Simulation summary

[HSE06-D3(BJ)//r2SCAN+rVV10 with a ωB97M-V cluster correction] hydroxylated α-quartz SiO2(10-10) with 7.6 vicinal silanols nm⁻², etch step (*O)3Si(OH) + HF(g) → (*O)2SiF(OH) + *OH (HF breaking the Si-O back bond, with a neighbouring group of the surface as the proton's relay), 1.31 nm² surface cell (remark: not checked against measurements): adsorption energy before reaction (negative if bound) = -0.63 eV, reaction energy (from the separated reactants to the product) = -0.09 eV
[RPBE//r2SCAN+rVV10] H-covered Si(001)-(2×1) with unrebonded SB step edges, apart from the reacting sites, reaction Ge2H6(g) → GeH3* + GeH3* (dissociative adsorption) at two neighbouring atoms of a step's edge (bare Si and bare Si), 4.73 nm² surface cell (remark: not checked against measurements): adsorption energy before reaction (negative if bound) = 0.39 eV, reaction energy (from the separated reactants to the product) = -1.45 eV
[ωB97M-V//r2SCAN+rVV10] Ge(100)-(2×1), with one H on each dimer atom, reaction Ge-H* + ZrCp(NMe2)3 → Ge-Zr(C5H5)(NMe2)2* + HNMe2 (ligand exchange on a hydrogen-ended surface), 1.28 nm² cell (remark: not checked against measurements): adsorption energy before reaction (negative if bound) = -0.80 eV, reaction energy (from the separated reactants to the separated products) = -0.74 eV, reaction energy (from the separated reactants to the adsorbed products, before desorption) = -1.35 eV, desorption energy of the gaseous product = 0.61 eV